Simulation summary

At the r²SCAN level, crystalline ScTaN2/a-ZrO2 (remark: a learned potential made the glass) shows a Φm of the separated electrode of 2.477 eV and an unrelaxed Wad of 2.431 J/m^2.
At the r²SCAN level, crystalline Nb3TiC4 on amorphous Al2O3 with 7 O/nm² between them (remark: a learned potential made the glass) shows a Φm of the separated electrode of 5.248 eV.
According to r²SCAN, Co3Ta/a-HfO2 (remark: a learned potential made the glass) has a Φm of the separated electrode of 4.223 eV and an unrelaxed Wad of 2.720 J/m^2.
At the r²SCAN level, crystalline ZrAlN2 on amorphous Al2O3 with 4.5 O/nm² between them (remark: a learned potential made the glass) shows a Φm of the separated electrode of 4.930 eV.
According to r²SCAN, crystalline TaZrN2/a-Al2O3 (remark: a learned potential made the glass) has a Φm of the separated electrode of 4.289 eV and an unrelaxed Wad of 0.977 J/m^2.
At the r²SCAN level, Ru on amorphous HfO2 (remark: a learned potential made the glass) shows a Φm of the separated electrode of 4.501 eV and an unrelaxed Wad of 2.029 J/m^2.
At the r²SCAN level, crystalline HfYN2 on amorphous ZrO2 with 7 O/nm² between them (remark: a learned potential made the glass) shows a Φm of the separated electrode of 4.622 eV.
According to r²SCAN, crystalline Ti3Mg/a-HfO2, with 2 O/nm² at the interface (remark: a learned potential made the glass) has a Φm of the separated electrode of 3.838 eV and an unrelaxed Wad of 3.967 J/m^2.
According to r²SCAN, crystalline Au/a-Al2O3, with 4.5 O/nm² at the interface (remark: a learned potential made the glass) has a Φm of the separated electrode of 6.216 eV and an unrelaxed Wad of 1.945 J/m^2.
At the r²SCAN level, largely disordered Tc3Ba on amorphous Al2O3 with 7 O/nm² between them (remark: a learned potential made the glass) shows a Φm of the separated electrode of 2.452 eV.
At the r²SCAN level, crystalline TaW/a-HfO2 (remark: a learned potential made the glass) shows a Φm of the separated electrode of 4.766 eV and an unrelaxed Wad of 3.265 J/m^2.
According to r²SCAN, crystalline Mo3WN4/a-Al2O3, with 7 O/nm² at the interface (remark: a learned potential made the glass) has a Φm of the separated electrode of 4.970 eV.
According to r²SCAN, Y3Nb/a-ZrO2 (remark: a learned potential made the glass) has a Φm of the separated electrode of 3.123 eV.
According to r²SCAN, crystalline Mo3Ag/a-HfSiO4, with 2 O/nm² at the interface (remark: a learned potential made the glass) has a Φm of the separated electrode of 4.794 eV and an unrelaxed Wad of 1.438 J/m^2.
At the r²SCAN level, crystalline Ag3Ir/a-ZrO2, with 2 O/nm² at the interface (remark: a learned potential made the glass) shows a Φm of the separated electrode of 5.627 eV and an unrelaxed Wad of 1.738 J/m^2.
According to r²SCAN, Bi3Co/a-Al2O3 (remark: a learned potential made the glass) has a Φm of the separated electrode of 4.033 eV and an unrelaxed Wad of 0.190 J/m^2.
At the r²SCAN level, NiRe on amorphous HfSiO4 (remark: a learned potential made the glass) shows a Φm of the separated electrode of 4.366 eV and an unrelaxed Wad of 1.177 J/m^2.
According to r²SCAN, crystalline Hf/a-ZrO2, with 7 O/nm² at the interface (remark: a learned potential made the glass) has a Φm of the separated electrode of 3.914 eV and an unrelaxed Wad of 3.596 J/m^2.
According to r²SCAN, Pt3Ba on amorphous HfO2 (remark: a learned potential made the glass) has a Φm of the separated electrode of 2.312 eV and an unrelaxed Wad of 1.986 J/m^2.
At the r²SCAN level, crystalline Cr3Mg on amorphous HfO2 with 7 O/nm² between them (remark: a learned potential made the glass) shows a Φm of the separated electrode of 3.825 eV and an unrelaxed Wad of 2.977 J/m^2.
At the r²SCAN level, Mn3Ir/a-Al2O3 (remark: a learned potential made the glass) shows a Φm of the separated electrode of 4.509 eV and an unrelaxed Wad of 2.108 J/m^2.
According to r²SCAN, crystalline AuW on amorphous Al2O3 with 4.5 O/nm² between them (remark: a learned potential made the glass) has a Φm of the separated electrode of 5.627 eV and an unrelaxed Wad of 2.008 J/m^2.
According to r²SCAN, crystalline Mo3ZrC4/a-HfSiO4 (remark: a learned potential made the glass) has a Φm of the separated electrode of 3.737 eV and an unrelaxed Wad of 1.029 J/m^2.
According to r²SCAN, crystalline Ti/a-HfSiO4, with 4.5 O/nm² at the interface (remark: a learned potential made the glass) has a Φm of the separated electrode of 4.034 eV and an unrelaxed Wad of 2.604 J/m^2.
At the r²SCAN level, largely disordered Sc/a-HfO2, with 7 O/nm² at the interface (remark: a learned potential made the glass) shows a Φm of the separated electrode of 3.211 eV.
At the r²SCAN level, CoNi on amorphous HfSiO4 (remark: a learned potential made the glass) shows a Φm of the separated electrode of 4.366 eV and an unrelaxed Wad of 1.048 J/m^2.
At the r²SCAN level, largely disordered Tl/a-HfO2, with 7 O/nm² at the interface (remark: a learned potential made the glass) shows a Φm of the separated electrode of 4.619 eV.
At the r²SCAN level, NbW/a-HfO2 (remark: a learned potential made the glass) shows a Φm of the separated electrode of 3.758 eV and an unrelaxed Wad of 2.855 J/m^2.
According to r²SCAN, NiTi/a-ZrO2 (remark: a learned potential made the glass) has a Φm of the separated electrode of 3.548 eV and an unrelaxed Wad of 3.798 J/m^2.
According to r²SCAN, crystalline WZrN2 on amorphous Al2O3 with 7 O/nm² between them (remark: a learned potential made the glass) has a Φm of the separated electrode of 4.917 eV.
At the r²SCAN level, CoW/a-ZrO2 (remark: a learned potential made the glass) shows a Φm of the separated electrode of 4.431 eV and an unrelaxed Wad of 3.034 J/m^2.
At the r²SCAN level, La3V/a-ZrO2 (remark: a learned potential made the glass) shows a Φm of the separated electrode of 2.837 eV.